Relaxed structures from a DFT study of interstitial O near the interface of HfO2/SiO2 on Si(001)

They can include metastable forms and reference structures, such as a clean host or a free molecule. Learned potentials proposed many of the starting structures, and made any amorphous part.

A periodic cell (H4Hf33O131Si122, charge -2), relaxed in r2SCAN:
290
Lattice="10.8885 0 0 0 10.8885 0 1.0762 -0.3654 37.9438" pbc="T T T"
O 2.835 2.752 0.164
O 8.29 8.142 0.196
Si 9.452 9.279 0.238
Si 4.025 3.866 0.282
Si 1.577 1.747 0.423
Si 1.988 7.056 0.357
Si 4.079 9.408 0.418
Si 7.182 6.988 0.479
Si 7.497 1.809 0.557
Si 9.163 3.595 0.603
Si 0.222 8.155 1.529
Si 2.804 0.068 1.621
Si 5.658 2.791 1.649
Si 8.473 0.033 1.704
Si 3.012 5.479 1.713
Si 5.611 8.21 1.734
Si 8.283 5.403 1.791
Si 0.079 2.78 1.855
Si 4.247 1.399 2.979
Si 9.756 6.816 2.993
Si 1.497 9.546 2.995
Si 7.01 9.594 3.037
Si 1.536 4.181 3.067
Si 4.313 6.827 3.126
Si 9.753 1.315 3.196
Si 6.898 4.125 3.156
Si 5.601 0.045 4.384
Si 8.315 2.728 4.444
Si 2.897 2.76 4.378
Si 0.183 5.511 4.439
Si 2.879 8.21 4.387
Si 8.372 8.188 4.368
Si 0.224 -0.034 4.494
Si 5.611 5.488 4.533
Si 1.569 1.396 5.791
Si 6.94 1.389 5.788
Si 4.212 4.107 5.806
Si 9.696 4.117 5.779
Si 1.529 6.87 5.787
Si 7.02 6.861 5.807
Si 9.695 9.522 5.801
Si 4.248 9.567 5.766
Si 8.319 0.023 7.121
Si 5.59 2.756 7.149
Si 11.06 2.752 7.138
Si 2.864 5.495 7.142
Si 5.62 8.215 7.143
Si 2.911 0.042 7.167
Si 8.35 5.475 7.171
Si 11.051 8.182 7.172
Si 4.259 1.412 8.54
Si 9.668 1.391 8.488
Si 1.508 4.144 8.504
Si 6.953 4.109 8.51
Si 4.247 6.835 8.498
Si 1.522 9.558 8.51
Si 6.979 9.579 8.513
Si 9.694 6.837 8.552
Si 11.004 0.009 9.845
Si 5.645 0.061 9.882
Si 8.298 2.734 9.873
Si 2.888 2.812 9.859
Si 5.598 5.474 9.873
Si 11.035 5.463 9.906
Si 2.899 8.204 9.865
Si 8.316 8.213 9.892
Si 1.481 1.42 11.109
Si 9.617 4.113 11.236
Si 1.523 6.849 11.227
Si 6.937 6.85 11.234
Si 4.298 9.57 11.2
Si 6.976 1.39 11.316
Si 4.261 4.133 11.284
Si 9.646 9.579 11.291
Si 2.904 0.113 12.405
Si 10.965 2.673 12.499
Si 2.901 5.541 12.611
Si 8.258 5.491 12.611
Si 5.628 8.223 12.634
Si 11.047 8.206 12.591
Si 8.278 0.002 12.745
Si 5.625 2.772 12.679
Si 1.472 4.065 13.728
Si 1.593 9.652 13.753
Si 4.227 1.331 13.926
Si 9.672 6.85 13.947
Si 9.664 1.386 14.046
Si 4.188 6.969 14.027
Si 6.924 4.169 14.079
Si 6.946 9.501 14.187
Si 2.58 2.531 15.069
Si 10.885 5.222 15.085
Si 0.479 0.215 15.194
Si 3.214 8.808 15.212
Si 5.731 5.819 15.347
Si 5.034 10.432 15.254
Si 8.583 3.037 15.351
Si 8.184 7.853 15.511
O 1.518 1.406 15.604
O 9.773 4.147 15.646
O 6.988 6.782 15.768
H 0.811 5.868 16.136
O 3.05 3.335 16.384
H 5.298 -0.012 16.65
O 11.152 10.247 16.575
O 7.935 2.414 16.655
O 4.896 5.592 16.711
O 2.437 8.654 16.67
O 8.857 8.084 16.993
Si 1.24 9.356 17.545
O 6.129 3.573 17.704
Si 2.539 3.399 17.93
O 9.985 5.874 17.922
O 1.029 3.977 17.989
Si 5.133 4.765 18.108
Si 9.766 7.448 18.209
O 11.194 8.22 18.207
Si 7.639 3.017 18.291
O 9.36 3.295 18.328
O 2.676 1.901 18.516
O 3.642 4.332 18.635
Si 10.451 4.429 18.574
O 1.941 10.261 18.681
O 7.28 1.543 18.949
O 5.735 5.696 19.27
Si 2.089 0.775 19.498
O 7.535 4.025 19.66
O 9.05 7.636 19.675
O 0.609 1.306 19.898
O 6.728 10.035 19.957
O 10.669 4.752 20.142
Si 7.516 0.575 20.185
O 9.135 0.322 20.325
Si 6.598 5.028 20.584
O 2.983 0.582 20.825
Si 10.384 1.046 21.01
Hf 6.108 8.703 21.25
O 6.496 6.649 21.315
Si 9.317 7.972 21.253
O 5.411 4.144 21.399
O 10.483 8.987 21.457
O 7.128 1.172 21.641
O 3.32 5.719 21.671
Hf 9.805 4.461 21.822
O 7.843 4.827 21.803
O 10.048 2.42 21.881
O 4.229 8.204 21.909
O 2.972 3.132 22.148
O 1.629 7.687 22.109
O 7.961 8.534 22.05
Si 4.036 4.346 22.16
O 9.581 6.635 22.205
O 11.018 0.275 22.303
Si 3.082 7.149 22.352
O 5.48 10.22 22.549
Hf 3.223 1.033 22.736
O 11.374 4.791 23.105
Hf 7.607 6.449 23.137
Hf 0.765 9.234 23.055
O 2.643 9.961 23.239
Hf 6.637 0.794 23.501
O 4.975 1.922 23.562
O 1.651 1.812 23.658
O 3.948 4.562 23.843
Hf 10.49 1.532 23.915
O 8.468 1.894 24.021
O 6.529 4.936 23.972
O 3.372 7.171 24.036
O 5.915 7.517 23.955
Hf 4.517 9.125 24.048
Hf 1.931 3.823 24.126
O 8.987 4.737 24.057
Hf 10.457 6.052 24.647
O 11.505 7.861 24.612
O 8.7 7.344 24.735
O 10.725 10.608 24.721
O 6.243 10.095 24.888
O 3.738 0.347 25.049
Hf 7.595 3.549 25.03
Hf 5.099 5.914 25.005
O 11.084 3.033 25.233
O 1.41 5.485 25.408
O 6.625 1.63 25.54
Hf 4.592 2.196 25.674
O 2.764 3.008 25.875
O 5.636 3.977 26.049
Hf 2.182 7.311 25.965
O 3.748 8.757 25.976
O 6.68 6.309 26.397
O 3.772 6.01 26.509
O 8.655 9.741 26.469
O 9.861 6.022 26.572
Hf 6.891 -0.245 26.716
Hf 8.338 7.543 26.697
O 1.324 9.118 26.849
Hf 10.569 10.408 26.752
Hf 3.08 10.47 26.848
O 1.501 0.769 26.87
O 8.044 3.75 26.938
O 9.958 1.441 27.027
Hf 0.984 2.709 27.108
O 4.71 0.923 27.353
O 6.506 8.863 27.565
Hf 6.53 4.899 27.905
O 1.937 6.882 28.046
O 10.015 7.956 27.995
O 7.296 1.119 28.194
O 10.435 3.904 28.189
O 2.274 3.786 28.3
Hf 8.919 2.486 28.368
Hf 3.406 5.478 28.477
O 8.085 6.133 28.542
O 4.912 3.705 28.57
Hf 10.014 5.865 28.685
O 2.831 9.687 28.837
O 5.236 6.413 28.866
Hf 0.87 8.511 28.941
O 10.662 10.336 28.864
Hf 5.613 1.858 29.194
O 0.95 1.87 29.374
O 7.324 3.435 29.413
Hf 5.78 8.351 29.367
O 5.414 10.503 29.692
O 3.738 1.501 29.913
O 11.081 6.953 30.109
Hf 2.388 2.984 30.175
O 9.301 1.858 30.281
O 2.87 5.144 30.372
O 7.397 8.218 30.357
Hf 3.591 10.357 30.506
Hf 10.925 0.488 30.568
O 9.566 4.628 30.754
O 4.427 8.48 30.905
O 0.99 9.361 30.869
O 5.887 2.463 31.258
Hf 7.957 3.228 31.374
O 1.965 0.845 31.624
O 1.094 3.672 31.675
Si 7.733 8.407 31.92
O 3.552 3.406 32.042
Si 10.611 4.488 31.961
O 7.094 4.912 32.076
Hf 11.187 7.864 32.093
O 9.194 7.848 32.191
O 9.915 0.07 32.281
O 2.413 7.22 32.264
O 7.486 9.951 32.322
Hf 2.537 5.188 32.435
Si 4.856 2.601 32.509
O 11.26 5.814 32.608
O 7.86 1.711 32.652
O 6.532 7.585 32.748
O 3.244 9.843 32.731
Si 8.445 0.241 32.92
O 4.262 1.146 32.94
O 4.747 5.946 32.938
Hf 4.08 7.96 32.937
Si 2.763 0.476 33.005
O 9.804 3.593 33.092
Si 6.396 5.934 33.074
O 5.448 3.328 33.854
O 11.21 8.709 33.912
O 1.931 0.778 34.329
O 2.45 5.199 34.416
O 7.198 5.831 34.501
O 8.288 0.064 34.553
Si 10 3.444 34.738
O 3.44 7.619 34.819
O 11.521 2.89 35.105
O 9.268 7.464 35.243
O 8.807 2.515 35.28
O 9.645 4.913 35.308
Si 10.768 8.135 35.337
Si 1.963 1.954 35.448
O 3.495 2.536 35.358
Si 5.12 2.799 35.37
Si 2.458 6.458 35.421
Si 7.825 1.245 35.548
O 6.211 1.576 35.522
Si 8.489 6.061 35.464
O 11.839 6.989 35.735
O 5.438 3.8 36.627
O 10.8 9.221 36.59
O 1.857 1.265 36.918
O 2.874 5.891 36.9
O 7.852 6.009 36.965
O 8.148 0.784 37.06
H 10.739 3.658 37.226
H 5.801 9.621 37.154
O 4.07 7.911 37.888

A periodic cell (H4Hf33O131Si122), relaxed in r2SCAN:
290
Lattice="10.8885 0 0 0 10.8885 0 1.0762 -0.3654 37.9438" pbc="T T T"
O 2.84 2.738 0.163
O 8.3 8.126 0.202
Si 9.458 9.268 0.239
Si 4.03 3.852 0.276
Si 1.58 1.735 0.413
Si 1.999 7.045 0.354
Si 4.093 9.394 0.42
Si 7.507 1.797 0.549
Si 7.191 6.972 0.477
Si 9.174 3.582 0.599
Si 0.233 8.144 1.528
Si 2.812 0.055 1.617
Si 5.668 2.776 1.644
Si 8.478 0.021 1.704
Si 3.02 5.465 1.712
Si 5.622 8.193 1.739
Si 8.294 5.388 1.79
Si 0.086 2.764 1.856
Si 4.258 1.383 2.976
Si 9.769 6.8 2.991
Si 1.51 9.531 2.996
Si 7.022 9.579 3.042
Si 1.546 4.165 3.07
Si 4.324 6.809 3.13
Si 9.761 1.299 3.199
Si 6.91 4.107 3.153
Si 5.612 0.031 4.386
Si 2.912 2.743 4.378
Si 8.323 2.713 4.45
Si 0.194 5.498 4.443
Si 2.891 8.194 4.393
Si 8.388 8.171 4.37
Si 5.627 5.468 4.535
Si 0.237 10.838 4.497
Si 1.586 1.378 5.795
Si 6.948 1.373 5.798
Si 4.231 4.085 5.809
Si 9.708 4.103 5.784
Si 7.038 6.842 5.809
Si 1.543 6.854 5.795
Si 9.714 9.502 5.806
Si 4.263 9.552 5.772
Si 8.338 0.006 7.12
Si 11.078 2.739 7.137
Si 2.888 5.474 7.141
Si 5.641 8.198 7.144
Si 2.927 0.025 7.179
Si 5.596 2.734 7.171
Si 8.363 5.457 7.184
Si 11.068 8.166 7.189
Si 9.688 1.377 8.482
Si 1.536 4.123 8.504
Si 6.964 4.09 8.527
Si 4.269 6.815 8.496
Si 1.544 9.543 8.53
Si 7.001 9.561 8.514
Si 4.264 1.39 8.573
Si 9.713 6.814 8.569
Si 5.67 0.031 9.894
Si 11.021 0.01 9.852
Si 8.322 2.712 9.874
Si 2.878 2.788 9.899
Si 11.078 5.44 9.907
Si 5.605 5.458 9.889
Si 2.932 8.177 9.871
Si 8.336 8.203 9.904
Si 1.462 1.403 11.176
Si 9.675 4.071 11.225
Si 1.56 6.827 11.239
Si 6.952 6.837 11.24
Si 4.334 9.529 11.215
Si 7.014 1.358 11.32
Si 4.256 4.124 11.307
Si 9.678 9.578 11.292
Si 2.93 0.075 12.4
Si 8.366 5.505 12.546
Si 10.92 2.639 12.61
Si 11.103 8.223 12.574
Si 5.632 2.725 12.653
Si 2.885 5.508 12.672
Si 5.659 8.191 12.684
Si 8.299 -0.036 12.772
Si 1.432 4.041 13.817
Si 1.647 9.629 13.787
Si 4.245 1.295 13.906
Si 6.934 4.235 13.921
Si 9.725 6.886 13.908
Si 4.169 6.965 14.082
Si 9.668 1.246 14.194
Si 6.997 9.477 14.236
Si 2.612 2.49 15.063
Si 10.865 5.295 15.125
Si 5.854 5.836 15.19
Si 0.562 0.161 15.269
Si 3.272 8.82 15.261
Si 5.083 10.434 15.267
O 8.748 1.979 15.396
Si 8.292 7.824 15.551
O 1.564 1.39 15.676
Si 8.284 3.506 15.687
O 9.596 4.438 15.786
O 7.04 6.797 15.768
H 0.818 5.937 16.158
O 3.238 3.264 16.339
O 5.376 5.077 16.555
H 5.327 0.023 16.659
O 2.557 8.67 16.747
O 11.241 10.209 16.658
O 9.022 7.843 17.035
O 7.484 3.543 17.307
Si 1.343 9.332 17.623
Si 5.897 4.303 17.836
Si 3.044 3.21 17.937
O 10.376 5.769 18.101
O 10.025 3.183 18.192
O 1.712 4.102 18.291
Si 9.966 7.329 18.285
O 11.336 8.171 18.273
O 4.571 3.608 18.444
O 2.88 1.711 18.459
Si 8.502 2.961 18.747
Si 11.043 4.409 18.741
O 1.977 10.205 18.811
O 7.667 1.575 18.86
O 6.592 5.085 19.02
Si 2.21 0.739 19.556
O 9.225 7.542 19.728
O 0.781 1.427 19.929
O 6.854 10.138 19.893
Si 7.706 0.6 20.204
O 8.498 3.622 20.172
O 9.324 0.399 20.334
O 10.991 4.652 20.317
O 5.745 7.039 20.367
Si 6.269 5.53 20.552
O 3.118 0.553 20.857
Si 10.558 1.136 21.053
Hf 5.936 8.865 21.111
O 5.234 4.476 21.246
Si 9.226 7.878 21.324
O 7.598 5.52 21.474
O 7.209 1.199 21.61
O 3.102 5.83 21.637
Hf 9.614 4.477 21.696
O 10.064 9.103 21.815
O 7.668 8.19 21.891
O 10.14 2.449 21.964
O 2.948 3.153 22.046
O 1.513 7.856 22.025
O 4.138 8.313 21.983
Si 3.861 4.466 22.093
O 11.212 0.325 22.283
O 9.623 6.599 22.288
Si 2.944 7.27 22.343
O 5.355 10.36 22.517
Hf 3.229 1.042 22.784
O 11.27 4.716 23.1
Hf 0.668 9.303 23.131
Hf 7.585 6.521 23.337
O 2.59 10 23.32
Hf 6.601 0.84 23.494
O 4.961 2.004 23.564
O 1.674 1.859 23.711
O 3.85 4.647 23.759
Hf 10.492 1.6 23.933
O 8.857 4.783 23.914
O 6.451 4.917 23.854
O 5.853 7.493 23.922
O 8.443 1.949 23.999
O 3.267 7.231 24.012
Hf 4.457 9.181 24.042
Hf 1.873 3.861 24.123
Hf 10.446 6.038 24.588
O 11.464 7.854 24.619
O 8.72 7.414 24.738
O 10.665 10.646 24.702
O 6.292 10.096 24.807
O 3.795 0.346 25.034
Hf 7.524 3.558 25.01
Hf 5.033 5.888 24.971
O 11.039 3.064 25.257
O 1.38 5.5 25.377
O 6.598 1.632 25.523
Hf 4.556 2.197 25.715
O 2.748 3.039 25.877
O 5.597 3.992 25.968
Hf 2.151 7.325 25.957
O 3.738 8.762 25.971
O 6.7 6.272 26.304
O 3.742 6.009 26.479
O 9.818 5.997 26.522
O 8.645 9.74 26.476
Hf 8.336 7.547 26.73
Hf 6.872 10.629 26.688
O 1.5 0.768 26.821
O 1.307 9.12 26.836
Hf 10.554 10.418 26.753
O 8.011 3.741 26.902
Hf 3.063 10.456 26.863
O 9.956 1.441 27.023
Hf 0.976 2.705 27.131
O 4.695 0.9 27.352
O 6.497 8.839 27.53
Hf 6.52 4.904 27.877
O 1.935 6.885 28.036
O 10.009 7.929 27.976
O 7.284 1.109 28.157
O 10.414 3.899 28.172
O 2.26 3.792 28.304
Hf 8.896 2.479 28.356
O 4.917 3.674 28.486
Hf 3.392 5.477 28.47
O 8.067 6.146 28.505
Hf 10.002 5.85 28.676
O 5.238 6.401 28.817
O 2.814 9.695 28.826
O 10.647 10.324 28.845
Hf 0.859 8.503 28.942
Hf 5.614 1.853 29.188
O 0.953 1.859 29.339
O 7.314 3.444 29.39
Hf 5.774 8.346 29.357
O 5.416 10.492 29.67
O 3.74 1.499 29.898
O 11.074 6.939 30.088
Hf 2.381 2.974 30.18
O 9.296 1.859 30.253
O 7.389 8.206 30.341
O 2.904 5.129 30.363
Hf 3.597 10.354 30.5
Hf 10.917 0.483 30.557
O 9.556 4.638 30.727
O 4.416 8.469 30.876
O 0.968 9.356 30.856
O 5.875 2.478 31.237
Hf 7.947 3.235 31.369
O 1.956 0.851 31.603
O 1.08 3.681 31.646
Si 10.597 4.495 31.941
Si 7.725 8.402 31.909
O 3.533 3.392 32.045
O 7.088 4.913 32.067
Hf 11.179 7.863 32.099
O 2.408 7.214 32.248
O 9.187 7.843 32.174
O 9.906 0.072 32.259
O 7.479 9.948 32.298
Hf 2.531 5.185 32.436
Si 4.849 2.596 32.501
O 7.848 1.706 32.623
O 11.252 5.814 32.597
O 6.522 7.583 32.734
O 3.23 9.838 32.697
Si 8.434 0.238 32.903
O 4.262 1.129 32.905
O 4.739 5.942 32.93
Hf 4.072 7.953 32.932
Si 2.756 0.473 32.988
O 9.79 3.593 33.066
Si 6.389 5.933 33.072
O 5.446 3.316 33.844
O 11.202 8.705 33.909
O 1.932 0.772 34.314
O 2.445 5.198 34.408
O 8.281 0.061 34.533
O 7.192 5.832 34.495
Si 9.995 3.439 34.718
O 3.432 7.617 34.805
O 11.517 2.883 35.081
O 9.264 7.46 35.239
O 3.494 2.528 35.344
O 8.803 2.508 35.256
O 9.642 4.908 35.288
Si 10.763 8.13 35.338
Si 1.96 1.95 35.436
Si 5.12 2.789 35.364
Si 2.454 6.455 35.418
Si 7.825 1.238 35.538
O 6.211 1.567 35.515
Si 8.488 6.054 35.458
O 11.837 6.985 35.729
O 5.438 3.789 36.622
O 10.8 9.214 36.591
O 1.856 1.264 36.909
O 2.877 5.888 36.894
O 8.159 0.779 37.049
O 7.859 5.996 36.963
H 10.75 3.645 37.221
H 5.823 9.608 37.16
O 4.086 7.896 37.889

A periodic cell (H4Hf33O131Si122, charge -1, net moment 1 μB), relaxed in r2SCAN:
290
Lattice="10.8885 0 0 0 10.8885 0 1.0762 -0.3654 37.9438" pbc="T T T"
O 2.855 2.747 0.199
O 8.317 8.131 0.245
Si 9.467 9.277 0.229
Si 4.037 3.87 0.257
Si 2.006 7.049 0.328
Si 1.591 1.743 0.403
Si 4.11 9.402 0.398
Si 7.514 1.806 0.529
Si 7.198 6.978 0.47
Si 9.19 3.592 0.582
Si 0.248 8.151 1.525
Si 2.831 0.063 1.607
Si 5.682 2.792 1.64
Si 8.488 0.033 1.698
Si 3.028 5.475 1.707
Si 5.634 8.206 1.734
Si 8.309 5.39 1.785
Si 0.097 2.773 1.851
Si 4.276 1.39 2.96
Si 9.787 6.802 2.976
Si 1.529 9.536 2.979
Si 7.039 9.584 3.027
Si 6.927 4.112 3.146
Si 1.563 4.168 3.052
Si 4.338 6.816 3.112
Si 9.778 1.304 3.183
Si 5.631 0.035 4.375
Si 2.928 2.746 4.369
Si 8.345 2.715 4.438
Si 0.211 5.496 4.431
Si 2.908 8.198 4.381
Si 8.404 8.173 4.359
Si 5.639 5.474 4.523
Si 0.254 10.84 4.482
Si 1.602 1.377 5.776
Si 6.978 1.369 5.775
Si 4.248 4.089 5.794
Si 9.731 4.098 5.766
Si 7.053 6.841 5.791
Si 1.565 6.851 5.772
Si 9.734 9.503 5.786
Si 4.283 9.55 5.752
Si 8.358 0.001 7.112
Si 0.208 2.73 7.13
Si 5.63 2.734 7.138
Si 2.905 5.477 7.135
Si 5.656 8.194 7.134
Si 2.946 0.021 7.156
Si 8.386 5.453 7.16
Si 11.09 8.163 7.162
Si 4.307 1.38 8.52
Si 9.71 1.363 8.476
Si 1.555 4.117 8.485
Si 6.992 4.085 8.495
Si 4.289 6.815 8.492
Si 9.738 6.809 8.53
Si 1.565 9.533 8.497
Si 7.02 9.55 8.497
Si 11.05 -0.02 9.84
Si 2.944 2.784 9.838
Si 5.684 0.023 9.874
Si 8.334 2.704 9.861
Si 5.641 5.446 9.87
Si 11.089 5.441 9.885
Si 2.944 8.186 9.867
Si 8.36 8.179 9.875
Si 1.557 1.381 11.081
Si 9.674 4.082 11.195
Si 1.575 6.819 11.216
Si 6.985 6.822 11.221
Si 4.349 9.539 11.213
Si 7.012 1.352 11.296
Si 4.305 4.098 11.273
Si 9.693 9.534 11.269
Si 2.964 0.099 12.431
Si 11.046 2.65 12.448
Si 2.951 5.508 12.609
Si 8.334 5.465 12.582
Si 11.095 8.166 12.586
Si 8.312 -0.051 12.712
Si 5.656 2.722 12.674
Si 5.678 8.176 12.65
Si 1.507 4.047 13.713
Si 1.661 9.596 13.737
Si 9.773 1.308 13.933
Si 9.726 6.808 13.947
Si 4.262 1.323 13.983
Si 6.996 4.127 14.012
Si 4.247 6.901 14.046
Si 6.991 9.469 14.185
Si 2.578 2.54 15.113
Si 10.929 5.178 15.115
Si 0.543 0.15 15.188
Si 8.697 2.964 15.183
Si 3.262 8.743 15.222
Si 5.079 10.39 15.275
Si 5.822 5.737 15.353
Si 8.237 7.818 15.503
O 1.539 1.374 15.582
O 9.821 4.071 15.638
O 7.035 6.749 15.752
H 0.821 5.784 16.211
O 2.896 3.407 16.428
O 8.079 2.197 16.456
O 2.449 8.55 16.641
O 11.207 10.188 16.557
H 5.363 -0.083 16.675
O 5.072 5.366 16.73
O 8.93 8.037 16.955
Si 1.289 9.294 17.55
O 6.397 3.506 17.894
Si 7.788 2.674 18
Si 2.492 3.377 18.02
O 10.014 5.86 18.051
O 0.987 3.966 18.215
Si 5.256 4.619 18.172
O 11.222 8.192 18.222
Si 9.778 7.447 18.25
O 9.151 3.431 18.441
O 2.615 1.849 18.483
O 3.761 4.185 18.646
O 2.063 10.195 18.624
O 7.414 1.368 18.815
Si 10.396 4.446 18.813
O 5.877 5.571 19.3
Si 2.056 0.704 19.485
O 8.973 7.734 19.62
O 11.387 1.083 19.734
O 6.589 10.013 19.889
Si 7.462 0.48 20.171
O 9.054 0.146 20.348
O 10.487 4.627 20.374
O 2.916 0.611 20.819
Si 6.296 5.186 20.846
Si 10.342 0.901 20.947
O 7.706 4.46 21.031
Si 9.165 7.931 21.241
Hf 5.95 8.782 21.287
O 5.179 4.145 21.418
O 6.965 1.274 21.46
O 6.314 6.654 21.526
O 10.35 8.874 21.591
O 10 2.293 21.727
O 3.207 5.78 21.651
O 4.088 8.24 21.764
Hf 9.433 4.271 22.046
O 7.822 8.543 22.009
O 2.736 3.188 22.139
O 9.215 6.513 22.055
O 11.055 0.215 22.229
Si 3.803 4.381 22.203
O 1.507 7.679 22.185
Si 2.99 7.213 22.355
O 5.522 10.213 22.587
Hf 3.041 1.079 22.774
Hf 0.688 9.269 23.122
O 11.121 4.771 23.183
O 2.608 9.962 23.194
Hf 6.805 0.83 23.415
Hf 7.546 6.782 23.383
O 4.784 1.917 23.535
O 1.441 1.812 23.636
O 8.451 2.742 23.604
O 8.596 0.194 23.742
Hf 10.191 1.431 23.807
O 3.762 4.61 23.85
O 6.382 5.108 23.761
O 3.343 7.241 24.023
Hf 1.719 3.785 24.133
O 8.752 5.155 24.051
O 5.831 7.701 24.077
Hf 4.414 9.284 24.138
Hf 10.437 6.127 24.709
O 11.484 7.887 24.691
O 8.746 7.624 24.794
O 10.947 10.622 24.773
Hf 4.968 5.968 24.944
Hf 7.451 3.803 24.992
O 6.029 10.273 24.981
O 3.556 0.352 25.059
O 10.935 3.013 25.248
O 6.714 1.795 25.367
O 1.35 5.497 25.445
Hf 4.552 2.224 25.547
O 2.694 2.987 25.827
O 5.513 4.058 25.932
Hf 2.14 7.352 26.019
O 3.693 8.795 26.04
O 6.715 6.298 26.278
O 3.736 6.066 26.515
O 8.68 9.803 26.5
O 9.773 6.058 26.589
Hf 6.934 -0.142 26.653
Hf 10.593 10.471 26.725
Hf 8.31 7.664 26.761
O 7.952 3.812 26.939
O 1.303 9.145 26.918
Hf 3.064 10.538 26.901
O 1.487 0.822 27.012
O 9.908 1.472 27.051
Hf 0.915 2.747 27.071
O 4.729 0.992 27.28
O 6.554 8.93 27.543
Hf 6.496 4.985 27.881
O 9.969 7.968 28.038
O 1.875 6.886 28.069
O 7.242 1.202 28.159
O 10.383 3.957 28.192
Hf 8.861 2.557 28.342
O 2.228 3.809 28.293
O 4.879 3.779 28.516
Hf 3.368 5.496 28.47
O 8.016 6.203 28.561
Hf 9.953 5.904 28.702
O 5.191 6.496 28.824
O 2.804 9.692 28.887
O 10.628 10.353 28.885
Hf 0.833 8.55 28.968
Hf 5.563 1.93 29.127
Hf 5.765 8.42 29.332
O 0.861 1.931 29.43
O 7.263 3.5 29.409
O 5.382 10.543 29.648
O 3.693 1.536 29.864
O 11.038 6.972 30.138
Hf 2.335 3.005 30.163
O 9.209 1.883 30.271
O 2.859 5.165 30.375
O 7.36 8.259 30.359
Hf 3.587 10.399 30.512
Hf 10.862 0.517 30.561
O 9.519 4.65 30.779
O 4.443 8.529 30.923
O 0.932 9.387 30.9
O 5.842 2.484 31.233
Hf 7.905 3.241 31.35
O 1.945 0.865 31.622
O 1.065 3.717 31.682
Si 7.69 8.449 31.921
Si 10.573 4.514 31.977
O 3.51 3.419 32.051
O 7.071 4.933 32.09
Hf 11.142 7.882 32.087
O 9.15 7.9 32.218
O 9.867 0.117 32.295
O 2.385 7.24 32.259
O 7.428 9.992 32.325
Hf 2.501 5.209 32.419
Si 4.822 2.617 32.489
O 11.216 5.838 32.639
O 7.801 1.754 32.688
O 3.216 9.859 32.748
O 6.503 7.613 32.76
Si 8.394 0.279 32.914
O 4.238 1.163 32.943
O 4.723 5.965 32.949
Hf 4.058 7.981 32.912
Si 2.736 0.492 32.998
O 9.795 3.598 33.115
Si 6.371 5.962 33.073
O 5.424 3.337 33.844
O 11.204 8.72 33.928
O 1.913 0.8 34.333
O 2.423 5.206 34.416
O 7.178 5.858 34.51
O 8.258 0.075 34.555
Si 9.987 3.455 34.744
O 3.427 7.638 34.829
O 11.506 2.907 35.143
O 8.808 2.523 35.325
Si 5.106 2.814 35.349
O 9.628 4.92 35.334
O 9.262 7.475 35.282
Si 10.768 8.137 35.336
Si 1.951 1.973 35.441
O 3.483 2.553 35.39
Si 2.45 6.472 35.401
Si 7.809 1.259 35.539
O 6.198 1.6 35.548
Si 8.477 6.071 35.455
O 11.839 7.005 35.778
O 5.429 3.819 36.62
O 10.795 9.233 36.6
O 1.858 1.272 36.923
O 2.881 5.887 36.889
O 7.845 6.014 36.974
O 8.129 0.775 37.061
H 5.838 9.611 37.138
H 10.789 3.686 37.228
O 4.1 7.902 37.9
